Q: What does DFT-PBE give for CsVI3 (space group P63/mmc, no. 194)?
A: The net magnetization is 0.00 μ_B/atom.

Q: What does DFT-r2SCAN give for ScMn2Al3 (space group Pmmm, no. 47)?
A: The modulus of rigidity is 59 GPa and the Young's modulus of elasticity is 144 GPa.

Q: What does r²SCAN+U give for Na2Fe2MoO5 (space group P-1)?
A: The density ρ is 5.01 g/cc and the formation energy with respect to competing phases is 55 meV atom⁻¹.

Q: What does DFT-r2SCAN give for KCaBi (space group Pnma, no. 62) (spin polarisation off)?
A: The ΔEf is -0.88 eV/atom.

Q: What does DFT-PBE give for LuIr2B (space group P6222, no. 180)?
A: The bulk modulus B is 197 GPa.

Q: What does DFT-r2SCAN give for double half-Heusler Ti2FeNiSb2 (space group I-42d, no. 122)?
A: The ΔEf is -0.58 eV/atom.

Q: What does DFT-r2SCAN give for Na2BaGe4 (space group I-42m)?
A: The ΔEf is -0.30 eV/atom.

Task: estimate the DFT-r2SCAN result for K3RuO4 (space group I-42m, no. 121).
Answer: largest atom-resolved magnetic moment 0.48 Bohr magnetons, saturation magnetization 0.00 T and energy by which FM order is favored over the best competing order -3 meV per magnetic atom

Task: estimate the r²SCAN+rVV10 result for PbLa3Se3 (space group C2, no. 5).
Answer: net magnetization 0.00 μ_B/atom

Q: What does GW (G0W0 from r²SCAN) give for ZnS2O7 (space group P21, no. 4)?
A: The calculated bandgap is 8.77 eV.

Q: What does PBEsol+DMFT at 600 K give for FeCl2 (space group C2/m, no. 12)?
A: The magnetic-ion contribution to the states at the poorer edge of that gap is 95 %.

Q: What does HSEsol give for BaPo (space group F-43m, no. 216)?
A: The calculated bandgap is 2.65 eV.

Q: What does DFT-r2SCAN give for double perovskite Sr2FeIrO6 (space group C2/m, no. 12)?
A: The density ρ is 7.09 g/cc, the formation energy with respect to competing phases is -17 meV atom⁻¹, the crystal binding energy relative to isolated atoms is 5.34 eV/atom and the DOS(EF) is 0.21 per eV per atom.

Q: What does DFT-HSE06 give for SbTeI (space group Pnma, no. 62)?
A: The calculated smallest valence-to-conduction band separation at the same k-point is 1.62 eV.

Task: estimate the r²SCAN+U result for Cs2Fe(SO4)F2 (space group P21, no. 4).
Answer: largest atom-resolved magnetic moment 3.33 Bohr magnetons, saturation magnetization 0.00 T and energy by which FM order is favored over the best competing order -3 meV per magnetic atom

Task: estimate the DFT-r2SCAN result for MnUN2 (space group Pmmn, no. 59).
Answer: largest atom-resolved magnetic moment 3.26 Bohr magnetons, saturation magnetization 0.00 T, magnitude of the spin polarisation P at the Fermi energy 0.0 % and energy by which FM order is favored over the best competing order -447 meV per magnetic atom

Task: estimate the DFT-r2SCAN result for Fe5Co3 (space group Cmmm).
Answer: mean atomic volume 11.4 Å³/atom

Q: What does DFT-r2SCAN give for CoOsSbO6 (space group P42nm, no. 102)?
A: The ΔEf is -1.31 eV/atom.

Q: What does DFT-r2SCAN give for Ca3LaAs3 (space group R3c, no. 161)?
A: The mean atomic volume is 26.5 Å³/atom.

Task: estimate the DFT-r2SCAN result for YScNb2N4 (space group P-3m1, no. 164).
Answer: mean atomic volume 11.5 Å³/atom

Q: What does DFT-r2SCAN give for K2PbF6 (space group P-3m1, no. 164)?
A: The ΔEf is -2.62 eV/atom.

Q: What does r²SCAN+rVV10 give for beta-SnF2 (space group P212121, no. 19)?
A: The ΔEf is -2.43 eV/atom.
As measured, SnF2 (C2/c) has a formation enthalpy of -648.5 kJ/mol (298.15 K).

Task: estimate the DFT-r2SCAN result for ZrRh6Si4 (space group P-6m2).
Answer: bulk modulus B 236 GPa

Q: What does r²SCAN+U give for NiMn2O6 (space group P42/mnm, no. 136)?
A: The largest atom-resolved magnetic moment is 2.47 Bohr magnetons, the saturation magnetization is 0.00 T and the energy by which FM order is favored over the best competing order is -22 meV per magnetic atom.

Task: estimate the DFT-HSE06 result for LiFeS2 (space group I-42d, no. 122).
Answer: calculated smallest valence-to-conduction band separation at the same k-point 2.72 eV

Q: What does DFT-r2SCAN give for Ba2SrV2O8 (space group C2/m, no. 12)?
A: The mean atomic volume is 18.4 Å³/atom.

Q: What does rev-vdW-DF2 give for Si2BrF7 (space group Cm, no. 8)?
A: The net magnetization is 0.00 μ_B/atom.

Task: estimate the DFT-PBE result for CoMnTe (space group F-43m, no. 216).
Answer: net magnetization 1.33 μ_B/atom

Q: What does DFT-r2SCAN give for SrSO4 (space group P6222)?
A: The density ρ is 3.03 g/cc, the formation energy with respect to competing phases is 21 meV atom⁻¹ and the crystal binding energy relative to isolated atoms is 5.09 eV/atom.
Measurements on SrSO4 (phase not stated) find a density of 3.96 g/cm³ (orthorhombic).

Task: estimate the DFT-r2SCAN result for ScZrGe2 (space group Pmmn, no. 59).
Answer: density ρ 6.18 g/cc, crystal binding energy relative to isolated atoms 5.25 eV/atom and DOS(EF) 0.359 per eV per atom

Task: estimate the DFT-r2SCAN result for Cu3AsS3 (space group R3c, no. 161).
Answer: mean atomic volume 18.1 Å³/atom

Q: What does DFT-PBE give for HgS (space group P6222, no. 180)?
A: The density ρ is 8.08 g/cc, the formation energy with respect to competing phases is 109 meV atom⁻¹, the crystal binding energy relative to isolated atoms is 1.66 eV/atom and the DOS(EF) is 0.02 per eV per atom.
Experiment gives HgS (cinnabar, P3121) a density of 8.09 g/cm³. Experiment gives HgS (phase not stated) a cohesive energy of 2.04 eV per atom (298 K).